reduced-density amorphous InGaZnO₄ (ρ = 4.75 g cm⁻³), O atom (bonded to 2 In and 1 Zn at 1.89 to 2.11 Å), no defects, quench #8 by DFT (r2SCAN) (remark: such values missed their lab check; a learned potential made the glass) => quadrupole coupling C_Q of ¹⁷O 4.43 MHz, field-gradient asymmetry η 0.04